First-principles data

Compound & System & Functional & Remark & Lowest-formation-energy charge state with the Fermi level at the valence band edge of amorphous InGaZnO$_4$ [e] & Charge state of lowest formation energy at the conduction band minimum of amorphous InGaZnO$_4$ [e] \\
\hline
nitrogen interstitial near the heterointerface of an amorphous SiO$_2$ film on amorphous InGaZnO$_4$ & 1.8 Å into the amorphous InGaZnO4 from interface 2, bonded to 1 Ga + 2 O at charge +3, bonded to 1 In + 1 O + 1 Si + 1 Zn at charge -1 & r2SCAN meta-GGA & one site in one model; shallow levels aren't counted; a more oxidized form may be more stable & 3 & 0.00 \\
oxygen interstitial near the heterointerface of an amorphous HfO$_2$ film on amorphous InGaZnO$_4$ & depth 6.9 Å in a-InGaZnO$_4$ from interface 2, q = 0: 1 In, 1 O and 1 Zn neighbours, q = -2: 1 Ga and 3 Zn neighbours & TASK & one site in one model; shallow levels aren't counted; includes a wider rearrangement of the stack; the defect moves or rebonds away from this site; its depth differs with its charge & 0.00 & -2 \\